We ran GGA-PBEsol on FeSi-type RuSi [P2₁3] (+3% biaxial strain in (001), no Poisson relaxation) and found that its average nearest-neighbor distance is 2.404 angstrom, its minimum distance from Si to its nearest neighbors is 2.404 angstrom and its maximum first-shell bond length around silicon is 3.015 angstrom.